Relaxed structures from a DFT study of the reaction AlH3(N(CH3)3)* → AlH3* + N(CH3)3* on Al-terminated θ-CuAl2(001) precovered with 6.2 I per nm²

They can include metastable forms and reference structures, such as a clean host or a free molecule. Learned potentials proposed many of the starting structures, and made any amorphous part.

A slab (Al64Cu24I9), relaxed in rev-vdW-DF2 with the first 48 atoms held:
97
Lattice="12.0884 0 0 0 12.0884 0 0 0 27.5" pbc="T T F"
Al 3.979 0.957 6
Al 10.023 0.957 6
Al 0.957 2.065 6
Al 7.001 2.065 6
Al 5.088 3.979 6
Al 11.132 3.979 6
Al 2.065 5.088 6
Al 8.11 5.088 6
Al 3.979 7.001 6
Al 10.023 7.001 6
Al 0.957 8.11 6
Al 7.001 8.11 6
Al 5.088 10.023 6
Al 11.132 10.023 6
Al 2.065 11.132 6
Al 8.11 11.132 6
Cu 0 0 7.218
Cu 6.044 0 7.218
Cu 3.022 3.022 7.218
Cu 9.066 3.022 7.218
Cu 0 6.044 7.218
Cu 6.044 6.044 7.218
Cu 3.022 9.066 7.218
Cu 9.066 9.066 7.218
Al 2.065 0.957 8.435
Al 8.11 0.957 8.435
Al 5.088 2.065 8.435
Al 11.132 2.065 8.435
Al 0.957 3.979 8.435
Al 7.001 3.979 8.435
Al 3.979 5.088 8.435
Al 10.023 5.088 8.435
Al 2.065 7.001 8.435
Al 8.11 7.001 8.435
Al 5.088 8.11 8.435
Al 11.132 8.11 8.435
Al 0.957 10.023 8.435
Al 7.001 10.023 8.435
Al 3.979 11.132 8.435
Al 10.023 11.132 8.435
Cu 0 0 9.653
Cu 6.044 0 9.653
Cu 3.022 3.022 9.653
Cu 9.066 3.022 9.653
Cu 0 6.044 9.653
Cu 6.044 6.044 9.653
Cu 3.022 9.066 9.653
Cu 9.066 9.066 9.653
Al 3.941 0.927 10.714
Al 8.14 5.125 10.714
Al 0.887 8.179 10.693
Al 5.155 3.911 10.785
Al 11.139 3.945 10.805
Al 5.121 10.016 10.805
Al 10.033 0.95 10.889
Al 0.959 2.039 10.862
Al 7.016 2.051 10.897
Al 2.052 5.111 10.859
Al 3.955 7.015 10.859
Al 10.026 7.012 10.927
Al 7.027 8.107 10.862
Al 2.054 11.129 10.928
Al 8.117 11.122 10.889
Al 11.097 10.057 10.964
Cu 6.045 0.007 12.111
Cu 3.003 3.038 12.09
Cu 9.059 3.021 12.112
Cu 12.058 6.034 12.078
Cu 6.028 6.063 12.091
Cu 3.032 9.097 12.078
Cu 9.084 9.029 12.26
Cu 0.037 12.071 12.261
Al 3.987 5.079 12.985
Al 0.789 3.854 13.061
Al 5.211 8.277 13.062
Al 8.2 0.866 13.182
Al 4.701 1.708 13.247
Al 7.359 4.366 13.247
Al 1.684 7.381 13.181
Al 10.024 5.117 13.251
Al 3.949 11.131 13.253
Al 1.989 1.117 13.429
Al 10.976 1.996 13.43
Al 7.949 7.078 13.43
Al 7.068 10.178 13.429
Al 10.075 11.079 13.403
Al 11.111 8.03 13.475
Al 1.036 10.043 13.473
I 5.947 3.12 15.234
I 2.925 6.142 15.246
I 10.855 6.271 15.672
I 2.789 10.299 15.672
I 9.94 2.118 15.846
I 10.849 10.299 15.825
I 6.944 11.213 15.845
I 1.852 2.084 15.879
I 6.984 7.212 15.881
